PtPd4Ni4 (I4/mmm), (100) slab, thickness t = 8.0 Å by PBEsol => surface energy σ 2.13 J/m^2
Cs2BeO2 (C2/m), (010) slab, thickness t = 5.9 Å by PBEsol => surface energy σ 0.12 J/m^2
La6GeTe3S2 (C2/m), (010) slab, thickness t = 12.9 Å by r2SCAN => surface energy σ 0.82 J/m^2
TiVGe (P4/nmm), (100) surface, 10.6 Å film by PBEsol => surface energy σ 2.62 J/m^2
SrCuInSe3 (P21/m), (001) slab, thickness t = 17.0 Å by PBEsol => surface energy σ 0.39 J/m^2
TiTaNbIr (F-43m), (110) slab, thickness t = 11.2 Å by HSE06 (remark: doubtful: it includes the strain energy of another functional's geometry) => surface energy σ 2.56 J/m^2
Mn2ZnGa (Fm-3m), (110) slab, thickness t = 8.3 Å by r2SCAN => surface energy σ 1.27 J/m^2
Pb5S2Se3 (Immm), (100) surface, 8.5 Å film by HSEsol (remark: doubtful: it includes the strain energy of another functional's geometry) => surface energy σ 0.33 J/m^2